DFT results

1. cubic Al3Sc [#221], L12 structure, in shear on (111) along [11-2], other stresses relaxed: DFT (r2SCAN) true shear stress (at 21% shear strain) 7.26 GPa, true shear stress (at 22.8% shear strain) 7.10 GPa, true shear stress (at 24.5% shear strain) 6.54 GPa